- zinc-blende CdS (space group F-43m): PET-OMAD-S (machine-learned potential) longitudinal speed of sound in a polycrystal 4.114 km/s, transverse speed of sound in a polycrystal 1.845 km/s, elastic Debye temperature 212.7 K [experiment: CdS (P63mc): longitudinal speed of sound 4.5 km/s (single crystal, 300 K, piezoelectrically active mode); CdS (hexagonal, point group 6mm, P63mc): transverse speed of sound 1800 m/s (single crystal, shear mode); CdS (wurtzite, P63mc): Debye temperature 220 K]
- PbO, nanosheet, lattice fixed to that of SnO: DFT (PBE) mean distance to the nearest neighbour 2.305 Å, height between the outermost atoms 2.525 Å, mean distance from the Pb site to its 4 nearest neighbours 2.305 Å
- calcite-type FeBO3, -0.8% [0001] uniaxial strain: DFT (r2SCAN) (remark: not the ground state) net moment 1.00 μB per atom
- 8H-ZnS, -1% equibiaxial strain in (10-10): DFT (PBE) lattice constant c 24.89 Å, density 4.068 g/cm³, mean distance to the nearest neighbour 2.343 Å, shortest distance from S to its first shell of neighbours 2.342 Å, longest distance from S to its first shell of neighbours 2.353 Å, strain normal to the (10-10) plane 0.801 % [experiment: unstrained ZnS (8H, P63mc): a = 3.82, c = 24.96 Å; unstrained ZnS (wurtzite 2H, P63mc): density 4.09 g/cm³ (X-ray density)]
- cubic TiSrO3 (space group Pm-3m), +2% [001] uniaxial strain: rigid-ion Morse (force field) energy relative to the unstrained cell 2.416 meV/atom, uniaxial stress, positive in tension 3.141 GPa
- Pb2F2ClBr (space group P4mm), -1.5% [100] uniaxial strain: DFT (PBE) mean electron mass 0.46 electron masses
- AlW (space group P3m1): DFT (r2SCAN) energy of formation 0.14 eV per atom
- Ta6PtPd (space group P4/mmm): DFT (PBEsol) volume 16.8 Å³ per atom